Calculated properties

## HF adsorbed on Al/Cu-terminated η2-CuAl(001) (axes b < c < a)
detailed balance with unit sticking on r2SCAN+rVV10//rev-vdW-DF2 results
remark: the same calculation in rev-vdW-DF2 missed its lab check on binding energies
log10 k_des(200 °C) in s⁻¹: 9.7
log10 k_des(300 °C) in s⁻¹: 10.6
log10 k_des(400 °C) in s⁻¹: 11.2